DFT results

harmonic transition-state theory on optB88-vdW//rev-vdW-DF2 predicts that the reaction CH3CH2I* → CH2CH2I* + H* on Rh(111) precovered with 1.9 (Cp) per nm² (1.57 nm² cell) (remark: the same calculation in rev-vdW-DF2 missed its lab check on clean surfaces' barriers; only an estimate, as no saddle converged; further bonds break past the saddle) has a log10 of the forward rate constant in s⁻¹ (200 °C) of 4.5, a log10 of the forward rate constant in s⁻¹ (300 °C) of 5.9 and a log10 of the forward rate constant in s⁻¹ (400 °C) of 6.9.
harmonic transition-state theory on optB88-vdW//rev-vdW-DF2 gives N₂H₄(a) → NH₂NH(a) + H(a) on Ru(0001) precovered with 1.3 2,3-dimethylbutadiene/nm² (1.59 nm² cell, dmbd: 2,3-dimethylbutadiene) (remark: the same calculation in rev-vdW-DF2 missed its lab check on clean surfaces' barriers) a log10 of the forward rate constant in s⁻¹ (200 °C) of 5.3, a log10 of the forward rate constant in s⁻¹ (300 °C) of 6.8, a log10 of the forward rate constant in s⁻¹ (400 °C) of 7.8 and a log10 of the backward rate constant in s⁻¹ (300 °C, per site at unit coverages) of 1.4.
harmonic transition-state theory on r²SCAN+rVV10//rev-vdW-DF2 gives the dissociation of adsorbed Ir(acac)3 into adsorbed Ir(CH₃C(O)CHC(CH₂)O)(acac)2 and adsorbed H on Ir(100) (acac: acetylacetonate) (remark: the same calculation in rev-vdW-DF2 missed its lab check on barriers) a log10 of the forward rate constant in s⁻¹ (200 °C) of 7.6, a log10 of the forward rate constant in s⁻¹ (300 °C) of 8.5, a log10 of the forward rate constant in s⁻¹ (400 °C) of 9.2, a log10 of the backward rate constant in s⁻¹ (300 °C, per site at unit coverages) of -9.4 and a log10 of the reaction probability per collision from the gas (300 °C) of 0.0.